DFT results

formula	symmetry	method	mean bond length between the Re site and its 6 nearest neighbours [Å]
SnPt2ReS8	Cm	rVV10	2.432
RePtS<sub>4</sub>	P2/m	PBE+D3(BJ)	2.383